Simulation summary

With r2SCAN, we obtain for the (010) facet of Zn2IrY (space group Cmcm) an electron work function of 3.05 eV.

With r2SCAN+rVV10, we obtain for BaCuTeF (space group P4/nmm) a total magnetic moment per atom of 0.00 μB per atom.

With r2SCAN, quasi-harmonic to first order, we obtain for ZnAg2SiTe4 (space group I-4) a r²SCAN orientation-averaged coefficient of linear thermal expansion at 300 K of 9.2 10⁻⁶/K, a mean αL (r²SCAN, 300–1000 K) of 9.6 10⁻⁶/K, a r2SCAN Grüneisen parameter γ at 300 K of 0.97, a (∂P/∂T)_V at 300 K (r2SCAN) of 1.28 MPa/K, a coefficient of thermal expansion αa in the a direction at 300 K calculated with r2SCAN of 14.6 10⁻⁶/K and an αb (300 K, r2SCAN) of 14.6 10⁻⁶/K.

Calculations on YAuO2 (space group R-3m) with r2SCAN yield a total magnetic moment per atom of 0.00 μB per atom.

With r2SCANh, we obtain for VLa12Sb3O28 (space group C2/m) (no spin) a formation energy per atom of -3.23 eV per atom.

Calculations on Pd15VSe32 (space group P-1) (compare: elements) with LDA yield a V_LDA of 18.74 Å^3/atom, an energy of formation ΔEf (DFT-LDA) of -0.359 eV per atom and a maximum atomic moment m_max within the LDA of 1.09 μ_B.

With r2SCAN, we obtain for OsZrSi (space group P-62m) (no spin) a formation energy per atom of -0.90 eV per atom.

Calculations on the (0001) facet of YLi4As2 (space group R-3m) with r2SCAN yield a surface energy γ of 0.54 J/m².

With r2SCAN, we obtain for Nd11Ni4In9 (space group Cmmm) a density of 7.68 g/cc, an energy relative to competing phases of -8 meV/atom and a N(EF) of 0.57 per eV per atom.

With rev-vdW-DF2, we obtain for Pd3Te2 (space group Cmcm) a formation energy per atom of -0.31 eV per atom.

With r2SCAN, we obtain for Ni6Fe5Ge (space group P4/mmm) a maximum local moment m_max of 3.00 μ_B, a μ0M of 1.54 T, an absolute DOS spin polarization at EF of 59 % and a FM stabilisation energy against the most favourable competing order of 29 meV per magnetic atom.

With r2SCAN, we obtain for Y7Zr8VN16 (space group P-1) a density of 6.54 g/cc, a cohesion energy of 6.77 eV per atom and a N(EF) of 0.242 per eV per atom.